rev-vdW-DF2 gives the surface reaction MoCl₅_ads → MoCl₄_ads + Cl_ads on Mo(110) with 5.3 × 10¹⁴ cm⁻² of preadsorbed NH (1.12 nm² cell) (remark: the layer rearranges into a higher form than its reference, and a lower one may exist; further bonds break past the saddle) a d(Mo–Cl) at the transition state for the bond being cleaved of 3.14 Å, an imaginary frequency of the transition state (magnitude, rigid slab) of 59 cm-1, a net Bader charge of the adsorbate at the transition state of -1.95 e and an E_ZPE(TS) − E_ZPE(IS) of -0.01 eV.